First-principles data

1. Pd_3 on clean β-Si3N4(0001), most stable cluster geometry obtained, surface reaction not included: r2SCAN+rVV10 (remark: this method missed its lab check; this method wrongly makes the bulk metal magnetic; the surface is metastable, as it has a lower form) energy per metal atom referenced to the bulk phase of the metal 0.03 eV
2. Nb_3 cluster on the bare TiN(111) surface with Ti as the outermost layer, most stable cluster geometry obtained, surface reaction not included: r2SCAN+rVV10 (remark: this method missed its lab check; the slab's magnetism may be an artefact) energy per metal atom referenced to the bulk phase of the metal 0.92 eV, E_bind per atom, free-atom reference (positive = stable) 5.84 eV
3. Nb_6 cluster on the bare buckled-dimer Si(100) surface in its p(2×2) cell, most stable cluster geometry obtained, surface reaction not included: PBEsol (remark: the same calculation in r2SCAN+rVV10 missed its lab check; an atom lies within the surface; rests on an intact structure that is metastable against reacting with the surface; the flat form isn't level) energy per metal atom referenced to the bulk phase of the metal 0.58 eV, ΔE of fission into supported clusters of size 4 and 2 1.29 eV
4. Mo_5 cluster on the clean m-WO3(001) surface, most stable cluster geometry obtained, surface reaction not included: PBEsol (remark: the same calculation in r2SCAN+rVV10 missed its lab check) energy per metal atom referenced to the bulk phase of the metal 1.67 eV, E_bind per atom, free-atom reference (positive = stable) 5.45 eV